Relaxed structures from a DFT study of these cases:
- interstitial C in TiN (Fm-3m)
- a neutral N vacancy in TiN (Fm-3m)
- C trapped at a vacancy of N in TiN (Fm-3m)
- a neutral Ti vacancy in TiN (Fm-3m)
- C trapped at a vacancy of Ti in TiN (Fm-3m)
- C migration by the interstitial mechanism in TiN (Fm-3m); at rest C takes a site of N and pushes that atom out

They can include metastable forms, forms that only their symmetry keeps from distorting, and reference structures, such as a clean host or a free molecule. Many lattices were held, and may come from another functional. Learned potentials proposed many of the starting structures, and made any amorphous part.

A supercell (1 C, 64 N and 64 Ti atoms), relaxed in r2SCAN:
129
Lattice="0 8.4819 8.4819 8.4819 0 8.4819 8.4819 8.4819 0" pbc="T T T"
Ti 6.355 4.245 2.121
N 4.262 4.26 2.123
N 6.367 6.355 2.124
Ti 8.478 6.365 2.12
N 8.462 8.458 2.125
C 2.158 2.077 2.158
Ti 2.207 4.372 2.207
Ti 8.353 10.512 2.206
N 4.248 2.124 4.248
Ti 6.355 2.124 4.237
N 4.248 6.366 4.247
N 8.483 6.351 4.25
Ti 10.599 6.369 4.236
N 6.357 8.476 4.247
N 10.599 8.475 4.247
N 6.371 4.239 4.25
N 2.123 4.26 4.262
Ti 4.26 4.253 4.259
Ti 6.37 6.353 4.255
Ti 4.253 8.467 4.253
Ti 8.471 8.46 4.26
N 8.463 10.598 4.263
Ti 10.622 10.582 4.28
Ti 4.237 2.124 6.355
N 6.351 2.115 6.351
Ti 2.122 4.246 6.356
N 4.251 4.239 6.37
Ti 6.385 4.236 6.385
N 8.495 4.229 6.399
Ti 8.485 6.338 6.384
N 2.125 6.355 6.367
Ti 4.256 6.353 6.369
N 6.368 6.354 6.368
N 10.608 6.372 6.35
N 4.247 8.476 6.357
Ti 6.369 8.469 6.369
N 8.484 8.473 6.371
Ti 10.599 8.486 6.353
N 12.72 8.484 6.358
N 6.367 10.599 6.367
Ti 8.476 10.602 6.356
N 10.598 10.608 6.38
Ti 6.368 12.73 6.368
N 8.483 12.722 6.369
Ti 8.474 14.833 6.372
N 8.349 2.006 8.348
N 10.712 4.374 8.351
Ti 2.206 10.512 8.352
N 6.399 4.229 8.495
Ti 6.384 6.338 8.485
N 8.496 6.322 8.495
Ti 2.12 6.365 8.478
N 4.25 6.351 8.483
Ti 10.603 6.401 8.462
N 12.737 6.378 8.477
N 2.125 8.458 8.462
Ti 4.26 8.46 8.47
N 6.371 8.473 8.484
Ti 8.483 8.5 8.483
N 10.602 8.491 8.481
Ti 12.719 8.486 8.471
N 14.829 8.47 8.478
N 4.263 10.598 8.463
Ti 6.356 10.602 8.476
N 8.481 10.606 8.481
Ti 10.608 10.593 8.48
N 12.713 10.603 8.48
Ti 14.808 10.603 8.467
N 6.369 12.722 8.483
Ti 8.49 12.715 8.489
N 10.597 12.722 8.481
Ti 12.702 12.722 8.485
Ti 6.372 14.833 8.474
N 8.483 14.834 8.483
Ti 8.614 4.114 8.613
N 9.851 2.872 9.85
Ti 4.237 6.369 10.598
N 6.351 6.372 10.608
Ti 8.462 6.401 10.603
N 10.613 6.4 10.613
Ti 12.746 6.39 10.591
N 4.247 8.475 10.599
Ti 6.353 8.486 10.599
N 8.481 8.491 10.602
Ti 10.61 8.497 10.61
N 12.716 8.488 10.605
Ti 14.813 8.458 10.593
Ti 4.28 10.581 10.621
N 6.38 10.608 10.597
Ti 8.48 10.593 10.608
N 10.592 10.61 10.592
Ti 12.708 10.595 10.609
N 14.803 10.592 10.614
N 8.481 12.722 10.597
Ti 10.609 12.721 10.608
N 12.713 12.723 10.6
Ti 14.808 12.742 10.605
N 10.596 14.822 10.596
Ti 10.623 16.926 10.623
N 8.352 4.373 10.712
N 8.477 6.378 12.736
Ti 10.592 6.39 12.746
N 6.358 8.484 12.72
Ti 8.471 8.486 12.718
N 10.605 8.488 12.715
N 8.48 10.603 12.713
Ti 10.609 10.595 12.708
N 12.715 10.599 12.715
Ti 14.814 10.612 12.744
Ti 8.485 12.722 12.702
N 10.6 12.723 12.712
Ti 12.719 12.736 12.719
N 14.829 12.727 12.735
Ti 16.943 12.742 12.729
N 12.72 14.847 12.72
Ti 14.844 14.846 12.729
Ti 12.73 16.956 12.73
N 8.478 8.47 14.828
Ti 10.594 8.458 14.813
Ti 8.467 10.603 14.807
N 10.614 10.592 14.802
Ti 12.744 10.611 14.814
Ti 10.605 12.742 14.807
N 12.736 12.727 14.828
Ti 12.73 14.846 14.844
N 14.843 14.844 14.843
Ti 14.842 16.958 14.841
Ti 12.729 12.742 16.942
Ti 16.946 16.955 16.946

A supercell (1 C, 64 N and 64 Ti atoms), relaxed in r2SCAN:
129
Lattice="0 8.4819 8.4819 8.4819 0 8.4819 8.4819 8.4819 0" pbc="T T T"
Ti 2.113 2.131 0.077
C 2.425 1.802 2.12
N 1.505 2.747 2.123
N 4.277 4.245 2.12
Ti 6.366 4.256 2.121
N 6.376 6.348 2.12
Ti 8.467 6.355 2.12
N 8.479 8.443 2.121
Ti 2.11 2.128 4.166
Ti 4.242 4.23 4.238
N 6.372 4.241 4.245
N 2.128 4.284 4.246
N 4.247 6.372 4.242
N 8.481 6.351 4.245
N 6.352 8.476 4.243
Ti 8.492 8.477 4.239
N 8.445 10.595 4.247
N 4.277 2.115 4.251
Ti 6.367 6.353 4.255
N 10.609 8.447 4.252
Ti 12.728 8.477 4.255
Ti 2.121 4.246 6.349
Ti 10.605 8.483 6.35
Ti 8.475 10.601 6.346
N 10.604 10.6 6.322
N 8.484 12.723 6.345
Ti 4.241 2.119 6.353
N 6.359 2.121 6.363
Ti 8.478 2.121 6.375
N 4.242 4.242 6.354
Ti 6.362 4.248 6.36
N 8.483 4.24 6.378
Ti 10.604 4.249 6.377
N 2.121 6.364 6.36
Ti 4.249 6.366 6.357
N 6.362 6.362 6.361
Ti 8.474 6.359 6.362
N 10.602 6.364 6.363
Ti 12.729 6.366 6.367
Ti 2.123 8.483 6.369
N 4.241 8.482 6.364
Ti 6.358 8.477 6.356
N 8.481 8.481 6.355
N 12.723 8.482 6.359
Ti 14.84 8.475 6.366
Ti 4.241 10.6 6.374
N 6.359 10.603 6.36
N 8.442 2.114 8.478
N 6.349 4.243 8.481
Ti 8.466 4.258 8.511
N 10.61 4.281 8.476
N 4.241 6.353 8.477
Ti 6.365 6.357 8.467
N 8.481 6.375 8.482
Ti 10.597 6.389 8.462
N 12.729 6.372 8.48
N 2.127 8.444 8.47
Ti 0.012 8.479 8.485
Ti 4.246 8.477 8.468
N 6.37 8.482 8.477
Ti 8.489 8.493 8.471
N 10.602 8.501 8.474
Ti 12.711 8.495 8.462
N 14.834 8.477 8.481
N 4.274 10.596 8.472
Ti 6.393 10.607 8.463
N 8.494 10.605 8.473
Ti 10.595 10.611 8.474
N 12.706 10.603 8.472
Ti 14.817 10.609 8.466
Ti 4.245 12.714 8.484
N 6.372 12.724 8.479
Ti 8.49 12.711 8.47
N 10.6 12.711 8.472
Ti 12.714 12.713 8.472
Ti 6.37 14.839 8.468
N 8.482 14.832 8.478
Ti 10.597 14.809 8.464
N 8.354 4.372 10.602
Ti 10.738 4.47 10.6
N 6.352 6.372 10.602
Ti 8.435 6.416 10.601
N 10.595 6.447 10.601
Ti 12.774 6.429 10.602
N 4.292 8.431 10.602
Ti 14.778 8.431 10.603
Ti 6.376 8.474 10.603
N 8.494 8.503 10.603
Ti 10.606 8.5 10.603
N 12.704 8.503 10.602
Ti 4.403 10.533 10.599
Ti 16.749 10.466 10.604
N 6.439 10.61 10.604
Ti 8.485 10.597 10.605
N 10.601 10.605 10.602
Ti 12.708 10.6 10.601
N 14.766 10.61 10.603
N 8.49 12.714 10.602
Ti 10.61 12.718 10.6
N 12.705 12.711 10.602
Ti 14.793 12.768 10.604
N 10.595 14.763 10.601
Ti 12.733 14.828 10.602
Ti 10.671 16.798 10.606
Ti 8.467 4.259 12.693
N 8.481 6.375 12.724
Ti 10.597 6.391 12.741
N 6.37 8.483 12.728
Ti 8.492 8.493 12.733
N 10.602 8.501 12.733
Ti 12.711 8.495 12.743
Ti 6.395 10.609 12.74
N 8.494 10.606 12.733
Ti 10.595 10.611 12.731
N 12.706 10.604 12.731
Ti 14.819 10.609 12.742
Ti 8.494 12.715 12.735
N 10.601 12.711 12.732
Ti 12.713 12.716 12.733
N 14.831 12.724 12.723
Ti 10.598 14.811 12.743
N 12.724 14.835 12.728
Ti 14.848 14.84 12.738
N 12.724 12.724 14.85
Ti 14.847 12.731 14.843
N 14.844 14.844 14.844
Ti 16.957 14.844 14.845
N 8.482 8.482 14.851
N 10.605 10.601 14.884

A supercell (1 C, 63 N and 64 Ti atoms), relaxed in r2SCAN:
128
Lattice="0 8.4819 8.4819 8.4819 0 8.4819 8.4819 8.4819 0" pbc="T T T"
Ti 2.119 2.119 0.02
Ti 6.361 6.362 0.003
Ti 2.12 0.02 2.12
Ti 0.019 2.12 2.12
C 2.121 2.12 2.121
Ti 4.221 2.121 2.121
Ti 2.121 4.22 2.121
N 4.246 4.245 2.12
N 6.361 6.361 2.121
N 8.476 8.476 2.121
Ti 2.121 2.12 4.221
N 4.246 2.12 4.246
N 2.12 4.246 4.246
Ti 4.245 4.245 4.245
N 6.361 4.24 4.24
Ti 8.476 4.245 4.245
N 4.24 6.361 4.24
Ti 6.361 6.362 4.238
N 8.482 6.361 4.241
Ti 4.245 8.477 4.245
N 6.361 8.482 4.241
Ti 8.476 8.477 4.246
N 10.602 8.477 4.246
N 8.476 10.602 4.246
Ti 6.361 0.003 6.362
N 6.361 2.12 6.362
N 4.24 4.24 6.361
Ti 6.361 4.237 6.362
N 8.482 4.24 6.362
Ti 0.003 6.36 6.361
N 2.12 6.361 6.362
Ti 4.237 6.361 6.362
N 6.361 6.361 6.362
Ti 8.485 6.36 6.362
N 10.602 6.361 6.362
Ti 12.719 6.36 6.362
N 4.24 8.482 6.362
Ti 6.361 8.485 6.361
N 8.482 8.482 6.362
Ti 10.602 8.484 6.365
N 12.722 8.482 6.362
N 6.361 10.602 6.362
Ti 8.484 10.603 6.365
N 10.602 10.602 6.368
Ti 12.719 10.602 6.364
Ti 6.361 12.719 6.362
N 8.482 12.722 6.361
Ti 10.602 12.72 6.364
N 8.476 2.12 8.477
Ti 4.245 4.245 8.478
N 6.361 4.24 8.482
Ti 8.476 4.245 8.478
N 10.602 4.245 8.477
N 4.24 6.361 8.482
Ti 6.361 6.362 8.485
N 8.482 6.361 8.483
Ti 10.602 6.365 8.484
N 12.722 6.361 8.483
N 2.12 8.476 8.477
Ti 4.246 8.476 8.477
N 6.361 8.482 8.483
Ti 8.476 8.476 8.477
N 10.602 8.483 8.483
Ti 12.727 8.477 8.478
N 14.843 8.482 8.483
N 4.245 10.602 8.477
Ti 6.365 10.601 8.484
N 8.483 10.602 8.483
Ti 10.602 10.601 8.493
N 12.722 10.602 8.483
Ti 14.84 10.601 8.485
N 6.361 12.722 8.482
Ti 8.477 12.727 8.478
N 10.602 12.722 8.483
N 8.482 14.843 8.483
Ti 10.602 14.841 8.485
N 8.477 4.245 10.602
N 6.361 6.361 10.603
Ti 8.484 6.364 10.603
N 10.602 6.367 10.602
Ti 12.719 6.363 10.602
N 4.245 8.476 10.603
Ti 6.364 8.484 10.603
N 8.483 8.483 10.602
Ti 10.602 8.492 10.602
N 12.722 8.482 10.603
Ti 14.84 8.484 10.603
N 6.368 10.602 10.602
Ti 8.493 10.602 10.603
N 10.602 10.602 10.603
Ti 12.711 10.602 10.603
N 14.836 10.602 10.603
Ti 6.363 12.72 10.602
N 8.482 12.722 10.603
Ti 10.602 12.712 10.602
N 12.721 12.721 10.603
Ti 14.839 12.72 10.602
Ti 8.485 14.84 10.603
N 10.602 14.836 10.603
Ti 12.72 14.839 10.602
Ti 6.361 6.362 12.72
N 8.482 6.361 12.723
Ti 10.602 6.364 12.721
N 6.361 8.482 12.723
Ti 8.477 8.477 12.727
N 10.602 8.482 12.722
Ti 6.363 10.601 12.721
N 8.482 10.602 12.722
Ti 10.602 10.602 12.712
N 12.721 10.602 12.722
Ti 14.839 10.601 12.721
N 10.602 12.721 12.722
Ti 12.728 12.727 12.728
N 14.843 12.722 12.723
Ti 16.958 12.727 12.728
Ti 10.601 14.84 12.721
N 12.722 14.843 12.723
Ti 12.728 16.958 12.728
N 8.482 8.482 14.844
Ti 10.602 8.484 14.841
Ti 8.485 10.603 14.841
N 10.602 10.602 14.837
Ti 12.719 10.602 14.84
Ti 10.602 12.72 14.84
N 12.722 12.722 14.844
N 14.843 14.843 14.844
Ti 12.728 12.727 16.959
Ti 16.959 16.959 16.96

A supercell (1 C, 64 N and 63 Ti atoms), relaxed in r2SCAN:
128
Lattice="0 8.4819 8.4819 8.4819 0 8.4819 8.4819 8.4819 0" pbc="T T T"
N 8.443 8.518 1.751
N 2.113 2.117 2.118
Ti 4.227 2.115 2.116
Ti 2.12 4.234 2.113
N 4.241 4.239 2.12
Ti 6.365 4.249 2.119
Ti 4.245 6.361 2.116
N 6.362 6.366 2.116
Ti 0.003 2.192 2.192
Ti 6.289 8.475 2.193
N 4.241 2.119 4.24
Ti 6.365 2.117 4.25
N 2.119 4.241 4.242
Ti 4.235 4.241 4.242
N 6.361 4.238 4.239
N 4.24 6.36 4.241
Ti 6.367 6.36 4.235
N 8.479 6.377 4.217
Ti 10.588 6.372 4.232
Ti 4.243 8.48 4.24
N 10.584 8.484 4.215
Ti 10.602 10.593 4.235
Ti 8.485 4.251 4.253
N 6.362 8.485 4.257
Ti 8.477 8.489 4.306
Ti 12.707 8.479 4.255
N 8.477 10.602 4.257
Ti 8.48 6.347 6.348
Ti 6.36 8.477 6.344
Ti 10.616 8.481 6.347
Ti 8.483 10.6 6.343
Ti 4.245 2.116 6.362
N 6.362 2.116 6.367
N 4.24 4.24 6.361
Ti 6.366 4.234 6.361
N 8.479 4.216 6.378
Ti 10.589 4.232 6.372
Ti 0.009 6.407 6.408
N 2.121 6.358 6.359
Ti 4.243 6.365 6.367
N 6.364 6.356 6.357
N 10.608 6.355 6.356
Ti 12.729 6.372 6.373
Ti 2.075 8.471 6.406
N 4.234 8.482 6.362
N 8.488 8.474 6.351
N 12.746 8.483 6.379
Ti 4.229 10.592 6.371
N 6.355 10.606 6.365
N 10.605 10.601 6.356
Ti 6.369 12.734 6.369
N 8.483 12.727 6.361
Ti 10.597 12.721 6.368
N 8.442 1.751 8.519
Ti 6.288 2.193 8.475
Ti 4.242 4.239 8.481
N 10.584 4.214 8.484
N 6.362 4.256 8.486
Ti 8.478 4.305 8.49
Ti 12.707 4.253 8.479
Ti 6.361 6.343 8.478
Ti 10.616 6.347 8.482
Ti 2.075 6.405 8.473
N 4.234 6.361 8.482
N 8.488 6.35 8.475
N 12.746 6.378 8.483
N 2.214 8.47 8.471
Ti 4.292 8.476 8.477
N 6.384 8.474 8.476
Ti 8.476 8.483 8.484
N 10.613 8.474 8.475
Ti 12.658 8.485 8.486
N 15.209 8.52 8.52
Ti 2.147 10.543 8.481
N 4.247 10.6 8.482
Ti 6.358 10.605 8.479
N 8.489 10.577 8.476
Ti 10.619 10.601 8.482
N 12.706 10.601 8.486
N 6.363 12.715 8.484
Ti 8.487 12.669 8.479
N 10.602 12.727 8.479
N 8.491 14.747 8.469
Ti 6.418 14.815 8.48
C 16.431 9.013 9.014
Ti 2.147 8.48 10.544
Ti 8.483 14.817 10.545
N 8.477 4.256 10.603
Ti 8.483 6.341 10.601
Ti 4.23 6.369 10.593
N 6.355 6.364 10.607
N 10.605 6.355 10.602
N 4.246 8.481 10.6
Ti 6.357 8.478 10.606
N 8.489 8.475 10.578
Ti 10.62 8.481 10.603
N 12.706 8.485 10.601
N 6.359 10.603 10.604
Ti 8.484 10.606 10.607
N 10.6 10.604 10.605
Ti 12.718 10.613 10.614
N 14.832 10.613 10.613
N 8.479 12.716 10.599
Ti 10.592 12.73 10.595
N 12.714 12.729 10.607
Ti 14.829 12.731 10.615
N 10.596 14.849 10.595
Ti 6.369 6.368 12.735
N 8.484 6.361 12.728
Ti 10.597 6.368 12.721
N 6.363 8.483 12.716
Ti 8.486 8.478 12.671
N 10.602 8.478 12.728
N 8.479 10.598 12.717
Ti 10.591 10.594 12.73
N 12.714 10.605 12.73
Ti 14.83 10.614 12.732
N 10.595 12.724 12.725
Ti 12.712 12.735 12.737
N 14.836 12.729 12.73
Ti 16.96 12.719 12.72
N 12.719 14.848 12.724
N 8.491 8.467 14.748
Ti 6.418 8.479 14.816
Ti 8.483 10.544 14.818
N 12.719 12.723 14.849
N 14.85 14.849 14.85
N 10.596 10.594 14.85

A supercell (1 C, 64 N and 63 Ti atoms), relaxed in r2SCAN:
128
Lattice="0 8.4819 8.4819 8.4819 0 8.4819 8.4819 8.4819 0" pbc="T T T"
N 2.109 2.115 2.114
Ti 2.121 4.233 2.112
N 4.239 4.24 2.118
Ti 4.248 6.36 2.125
N 6.359 6.364 2.118
Ti 8.456 6.387 2.095
Ti 6.413 8.481 2.07
Ti 10.51 8.483 2.067
N 8.434 8.483 2.267
Ti 2.121 2.113 4.233
N 4.239 2.119 4.239
N 2.117 4.242 4.242
Ti 4.238 4.241 4.24
N 6.362 4.242 4.241
Ti 8.48 4.242 4.242
N 4.24 6.363 4.243
Ti 6.359 6.365 4.243
N 8.482 6.361 4.237
Ti 10.602 6.368 4.234
Ti 4.243 8.482 4.24
N 6.359 8.482 4.241
N 10.605 8.482 4.227
Ti 12.721 8.482 4.244
Ti 6.359 10.597 4.243
N 8.481 10.604 4.236
Ti 8.479 8.483 4.298
N 4.273 8.482 6.337
Ti 4.248 2.125 6.359
N 6.359 2.118 6.364
Ti 8.456 2.095 6.386
N 4.239 4.244 6.363
Ti 6.359 4.243 6.364
N 8.482 4.238 6.361
Ti 10.602 4.234 6.368
N 2.107 6.368 6.367
Ti 4.254 6.361 6.36
N 6.366 6.362 6.362
Ti 8.48 6.354 6.353
N 10.606 6.361 6.361
Ti 6.389 8.482 6.358
N 8.494 8.481 6.382
Ti 10.605 8.483 6.371
N 12.73 8.483 6.361
Ti 14.892 8.482 6.414
Ti 4.255 10.602 6.361
N 6.364 10.603 6.361
Ti 8.479 10.609 6.355
N 10.607 10.603 6.36
Ti 6.36 12.721 6.367
N 8.482 12.728 6.359
Ti 10.602 12.727 6.37
Ti 6.414 2.072 8.481
Ti 10.508 2.068 8.483
N 8.434 2.267 8.482
Ti 4.243 4.241 8.482
N 6.359 4.241 8.482
N 10.605 4.227 8.482
Ti 12.721 4.245 8.482
Ti 8.479 4.299 8.482
N 4.273 6.337 8.482
Ti 6.389 6.358 8.482
N 8.494 6.383 8.481
Ti 10.604 6.37 8.483
N 12.73 6.361 8.482
Ti 14.893 6.413 8.482
N 1.16 8.469 8.471
C 2.461 8.485 8.485
Ti 4.337 8.481 8.48
N 6.416 8.482 8.482
Ti 8.518 8.481 8.48
N 10.605 8.482 8.482
Ti 12.678 8.481 8.481
N 14.787 8.482 8.481
N 4.276 10.629 8.482
Ti 6.391 10.602 8.482
N 8.493 10.582 8.481
Ti 10.604 10.593 8.482
N 12.728 10.601 8.482
N 6.358 12.721 8.482
Ti 8.482 12.666 8.481
N 10.604 12.736 8.482
N 8.428 14.693 8.48
Ti 10.51 14.9 8.482
Ti 6.358 4.244 10.597
N 8.481 4.237 10.604
Ti 4.255 6.362 10.602
N 6.364 6.361 10.603
Ti 8.479 6.356 10.609
N 10.607 6.361 10.602
N 4.276 8.483 10.628
Ti 6.391 8.482 10.601
N 8.493 8.482 10.582
Ti 10.604 8.483 10.592
N 12.728 8.483 10.601
Ti 4.253 10.602 10.601
N 6.363 10.603 10.602
Ti 8.479 10.61 10.61
N 10.608 10.602 10.602
Ti 12.732 10.606 10.606
N 14.841 10.601 10.6
Ti 16.94 10.575 10.576
Ti 6.359 12.721 10.598
N 8.482 12.727 10.604
Ti 10.601 12.729 10.595
N 12.72 12.724 10.6
N 10.591 14.851 10.595
Ti 8.48 4.241 12.722
Ti 6.36 6.368 12.721
N 8.482 6.36 12.727
Ti 10.601 6.371 12.727
N 6.358 8.482 12.721
Ti 8.482 8.481 12.666
N 10.604 8.482 12.736
Ti 6.359 10.599 12.72
N 8.482 10.604 12.727
Ti 10.601 10.595 12.729
N 12.72 10.6 12.723
N 10.598 12.723 12.722
Ti 12.723 12.723 12.722
N 14.844 12.723 12.722
N 12.72 14.845 12.72
N 8.428 8.481 14.693
N 12.72 12.72 14.844
Ti 12.732 14.84 14.839
N 14.84 14.845 14.845
Ti 10.511 8.484 14.901
N 10.591 10.596 14.85
Ti 16.936 14.869 14.867
